Computed values

r²SCAN+rVV10//rev-vdW-DF2 run on CH3CH2OH* → CH2CH2OH* + H* step on ruthenium(0001) carrying 1.9 preadsorbed 1,3-cyclohexadiene (chd) molecules per nm², 1.59 nm² cell, chd: 1,3-cyclohexadiene (remark: the same calculation in rev-vdW-DF2 missed its lab check on clean surfaces' barriers; the clean surface's cell may differ in width) finished: energy of the transition state less that on the clean surface, both relative to the gas = 0.51 eV
r²SCAN+rVV10 run on hydroxylated monoclinic HfO2(-111), with 2.3 terminal OH and 2.3 bridging OH per nm², band of the antisymmetric In-C stretch of CH3 bonded to In (one mode per cell) at the reacting site after the step O-H* + InMe3 → O-InMe2* + CH4, 1.3 nm² cell (remark: noisy force constants; the product may have lower forms) finished: Cartesian force constant between the bond's two atoms (along the bond) = 10.0 eV/Å²
DFT-r2SCAN run on CuAu (space group P4/mmm), cleavage on the (001) plane, L10 structure, cut between atomic planes 1.79 Å apart, with Cu outermost on one side and Au on the other (remark: not checked against measurements) finished: relaxed work of separation (both faces together, in the 1×1 cell) = 2.81 J/m², rigid work of separation (both faces together, unrelaxed) = 2.86 J/m², peak traction (in rigid separation) = 19.0 GPa, opening at the peak traction = 0.6 Å, rigid work of separation per broken bond = 0.36 eV
DFT-r2SCAN run on a-InGaZnO (In:Ga:Zn = 4:1:1), O atom (bonded to 3 In; 2.72 Å from the defect) at an O vacancy holding two H (charge 0; as two H on metals; the missing O was bonded to 4 In; nearest metals In at 2.1 Å, In at 2.2 Å, In at 2.3 Å, In at 2.4 Å and Ga at 3.2 Å) (remark: such values missed their lab check; a learned potential made the glass) finished: quadrupole coupling C_Q of ¹⁷O = 5.62 MHz, field-gradient asymmetry η = 0.20
optB88-vdW on rev-vdW-DF2 geometries run on OH-terminated α-Al2O3(0001) with a bridging OH density of 15.3 nm⁻², ordered monolayer of the aminosilane C10H12F5NSi (O-H* + R-SiMe2(NMe2) → O-SiMe2R* + HNMe2, R = pentafluorophenyl) (remark: not checked against measurements; a small difference, which magnifies errors; at one density or more, includes a rearrangement of the surface) finished: reaction energy per added molecule (on going from 2.56 to 3.41 per nm², negative if favourable) = 4.8 eV
r²SCAN+rVV10 run on α-cristobalite SiO2(101) with a surface OCH3 density of 4.9 nm⁻², etch step (*O)3Si(OCH3) + HF(g) + HF(g) → (*O)2SiF(OCH3) + *OH + HF(g) (HF breaking the Si-O back bond, with a second HF as the proton's relay), simulation box with 1.63 nm² in-plane area finished: Si-F distance at the transition state (a bond that the reaction forms) = 2.01 Å, F-H distance at the transition state (a bond that the reaction forms) = 1.12 Å, O-H distance at the transition state (a bond that the reaction forms) = 1.07 Å, F-H distance at the transition state (a bond that the reaction breaks, shorter of two) = 1.16 Å, F-H distance at the transition state (a bond that the reaction breaks, longer of two) = 1.34 Å, Si-O distance at the transition state (a bond that the reaction breaks) = 1.77 Å
DFT-HSE06 run on 3C-SiC (space group No. 216), complex of antisite carbon on the silicon sublattice and antisite carbon on the silicon sublattice, lowest-energy configuration for each charge state (remark: not checked against measurements) finished: change in formation energy at a hydrostatic volume change of +1.5% (charge +1, Fermi level at the valence band top) = 336 meV, change in formation energy at +2% biaxial strain in the (001) plane in the most favourable orientation (charge +1, Fermi level at the valence band top) = 634 meV, change in formation energy at -1% strain under uniaxial stress along [110] in the most favourable orientation (charge +1, Fermi level at the valence band top) = -155 meV, change in formation energy at +1% strain under uniaxial stress along [110] in the most favourable orientation (charge +1, Fermi level at the valence band top) = 103 meV
r²SCAN+rVV10//rev-vdW-DF2 run on reaction Rh(C2H4)2(Cp)* → Rh(C2H4)2* + (Cp)* on Rh(111) precovered with 7.6 CO per nm², slab area 1.57 × 10⁻¹⁴ cm² per cell (remark: the same calculation in rev-vdW-DF2 missed its lab check on clean surfaces' barriers; the clean surface's value is doubtful; DFT didn't follow the whole path; the slab's lower magnetic state isn't used) finished: energy of the transition state less that on the clean surface, both relative to the gas = -0.80 eV
r²SCAN on r²SCAN+rVV10 geometries run on clean (110) surface of copper, surface Cu atom (bonded to 7 Cu, and to N of the adsorbate; 0.1 Å above the adsorbate-free surface's top heavy atom; one of 3 alike) beside the adsorbed product of the step N2H4 → NHNH2* + H* (N2H4 dissociates at a bond to H), adsorbate coverage of 0.93 per nm² (remark: the product may have lower forms) finished: Bader charge of Cu (ground state) = 0.16 e, Bader charge of Cu (with the core hole, counting its charge) = 0.63 e, range of the initial-state Cu 2p3/2 shifts over the like atoms (highest less lowest) = 0.18 eV
DFT-HSE06 run on Si2CN4 (space group Aea2), Pd on C's site (remark: less sure for a partly filled d or f shell; the host's gap may be too narrow) finished: transition level above valence band (+1/0) = 1.17 eV, transition level below conduction band (+1/0) = 4.61 eV, transition level above valence band (0/-1) = 2.85 eV, transition level below conduction band (0/-1) = 2.94 eV, transition level above valence band (-1/-2) = 3.36 eV, transition level below conduction band (-1/-2) = 2.42 eV
DFT-r2SCAN run on RhAl (space group Pm-3m), Mn migration by the vacancy mechanism, on Al's site, paired with a vacancy of Al (remark: not checked against measurements; activation energies built on it missed their lab check) finished: migration barrier (in all three dimensions) = 2.60 eV, top of the highest hop in which the guest moves (above the lowest guest-vacancy pair) = 2.60 eV
LAK on r²SCAN geometries run on a-InGaZnO (In:Ga:Zn = 5:1:6), O atom (bonded to 3 In and 1 Zn; 3.20 Å from the defect) at an O vacancy holding one H (charge +1; as H on metal; the missing O was bonded to 4 Zn; nearest metals Zn at 1.9 Å, Zn at 1.9 Å, Zn at 1.9 Å, Zn at 2.2 Å and Ga at 3.4 Å) (remark: such values missed their lab check; a learned potential made the glass; the sign means little, as η is near 1) finished: quadrupole coupling C_Q of ¹⁷O = -1.79 MHz
DFT-r2SCAN run on a-InGaZnO (In:Ga:Zn = 1:1:4), Zn atom (bonded to 4 O at 1.95 to 1.99 Å), melt-quench model no. 6, without defects (remark: such values missed their lab check; a learned potential made the glass) finished: quadrupole coupling C_Q of ⁶⁷Zn = 13.6 MHz, field-gradient asymmetry η = 0.34
PBE0-D3(BJ)/SMD//B3LYP-D4 with no outer waters run on aqueous conversion of [Ge(H2PO4)2(OH)3]⁻ (trigonal bipyramidal, singlet, ligand bound by 2 phosphoryl O, protonated at phosphoryl O ×4) to [Ge(HPO4)(H2PO4)(OH)2(H2O)]⁻ (trigonal bipyramidal, singlet, ligand bound by 2 phosphoryl O, protonated at phosphoryl O ×3), balanced by liquid water; ligand, in any protonation state: phosphate (remark: not checked against measurements) finished: standard Gibbs energy change at 25 °C = -1.3 kJ/mol
DFT-HSE06 run on N_O point defect close to the interface of amorphous HfO2 on amorphous InGa3Zn2O8, 0.6 Å deep in a-InGa3Zn2O8, measured from interface 1 (remark: one site in one model; the glass itself may hold the carrier; includes a wider rearrangement of the stack; an unsure charge correction; this method missed its lab check) finished: transition level above valence band of amorphous InGa3Zn2O8 (+5/+3) = 2.35 eV
LAK on r²SCAN geometries run on amorphous Ga-Zn mixed oxide with a molar Ga-to-Zn ratio of 5:1, O atom (bonded to 2 Ga and 1 Zn; 2.67 Å from the defect) at an O vacancy (charge 0; the missing O was bonded to 2 Ga and 1 Zn; nearest metals Ga at 1.6 Å, Ga at 1.6 Å, Zn at 2.3 Å, Ga at 2.9 Å and Ga at 3.2 Å) (remark: such values missed their lab check; a learned potential made the glass) finished: quadrupole coupling C_Q of ¹⁷O = 5.28 MHz
harmonic transition-state theory on optB88-vdW//rev-vdW-DF2 run on reaction Ir(cod)(Cp)* + O* → Ir(cod)* + cyclo[CH(O)CHCHCHCH]* on Ir(211) precovered with 7.7 O per nm², 1.82 nm² cell, cod: 1,5-cyclooctadiene (remark: the same calculation in rev-vdW-DF2 missed its lab check on clean surfaces' barriers; the path may rise further; the barrier may be too low, as DFT didn't follow the whole path; only an estimate, as no saddle converged; may be too fast, as any rise to the separated fragments isn't counted) finished: log10 of the forward rate constant in s⁻¹ (200 °C, per site at unit coverages) = -1.5, log10 of the forward rate constant in s⁻¹ (300 °C, per site at unit coverages) = 1.0, log10 of the forward rate constant in s⁻¹ (400 °C, per site at unit coverages) = 2.8
r²SCAN+rVV10 run on bare wurtzite ZnO(10-10), reaction BCl3 → BCl2* + Cl* (dissociative adsorption), 1.34 nm² cell finished: zero-point correction to the activation barrier (from the adsorbed state) = -0.01 eV, zero-point correction to the transition-state energy (relative to the separated reactants) = 0.02 eV, zero-point correction to the adsorption energy before reaction = 0.03 eV, zero-point correction to the reaction energy (from the separated reactants to the product) = 0.03 eV
DFT-r2SCAN run on In vacancy with added H near the amorphous HfO2/amorphous In2O3 interface, 0.8 Å deep in a-In2O3, measured from interface 1 (remark: one site in one model; this method missed its lab check) finished: O-H bond length (charge state +2) = 0.972 Å, harmonic O-H stretch wavenumber (charge state +2) = 3653 cm-1, anharmonic O-H stretch wavenumber (charge state +2) = 3465 cm-1, harmonic O-D stretch wavenumber (charge state +2) = 2659 cm-1, anharmonic O-D stretch wavenumber (charge state +2) = 2559 cm-1
PBEsol + non-self-consistent spin-orbit coupling on rescaled r²SCAN geometries run on Al3Pd2 (space group No. 164), isolated 0.8 nm thick (10-10) slab, 7 atomic planes, top and bottom surfaces terminated by aluminum finished: density of states at the Fermi level = 0.245 states/(eV atom)
DFT-r2SCAN run on amorphous In-Ga mixed oxide with a molar In-to-Ga ratio of 3:1, O atom (bonded to 1 In and 2 Ga; to 2 In and 1 Ga without the defect; 2.46 Å from the defect) at an O vacancy with one H 3.7 Å away (charge -1; as H on metal; the missing O was bonded to 2 In and 1 Ga; the metals nearest to the vacant site are In at 2.0 Å, In at 2.0 Å, In at 3.4 Å, In at 3.4 Å and In at 3.5 Å) (remark: not checked against measurements; a learned potential made the glass; metals trap two of the electrons, and in HSE06 such forms are almost never as stable as charge +1; without the cell's charged background, about 0.2 eV higher per unit of positive charge; with the core hole its sign may differ) finished: initial-state O 1s binding-energy shift (relative to its element's mean in the defect-free film) = -0.41 eV, initial-state O 1s binding-energy shift (relative to the same atom without the defect) = -0.66 eV
r²SCAN on HSE06 geometries run on monoclinic ZrO2, complex of an oxygen-site vacancy and scandium at the zirconium position, charge +2, spin 1/2, on the O site with 3 Zr at a mean 2.09 Å, about C1 symmetry, nucleus: Zr with 7 O at 2.03 to 2.27 Å, 2.22 Å from the atom with the most spin (remark: the isotropic part is numerically unsure by about 3 MHz; the isotropic part lacks core polarization; in a test radical the isotropic part was over 25% off the all-electron value) finished: isotropic ⁹¹Zr hyperfine coupling a = 5.88 MHz
DD-PBE0 on HSE06 geometries run on rutile TiO2, complex of an oxygen-site vacancy and magnesium at the titanium position, charge -1, spin 1/2, about C1 symmetry, nucleus: Ti with 6 O at 1.97 to 2.05 Å, with the most spin finished: net spin on the atom (in its Voronoi cell) = 0.619 electrons
r²SCAN+rVV10 run on β-Si3N4(0001) functionalized with NH2 at 6.0/nm² and NH at 6.0/nm², band of the rock of NH2 bonded to Si (the higher in wavenumber of 2 such; 3 modes per cell) at the reacting site after the step N-H* + HfI4 → N-HfI3* + HI, computational cell 1.5 nm² in area (remark: such values missed their lab check in r2SCAN+rVV10; the product may have lower forms) finished: harmonic wavenumber (intensity-weighted mean) = 887 cm-1